Computed values

monoclinic nickel niobium oxide (NiNbO4) (space group P2/c)
functional: CHGNet 0.3.0 (machine-learned potential)
bulk modulus B: 79 GPa